First-principles data

O dangling bond (backed by one Si) with Cl in place of the O near the interface of SiO2 on Si0.75Ge0.25(110) strained to Si, 5.8 Å from interface 1 on the amorphous SiO2 side by r2SCAN (remark: one site in one model; shallow levels aren't counted) -> thermodynamically stable charge state for all Fermi levels in the Si0.75Ge0.25 gap 0.00 e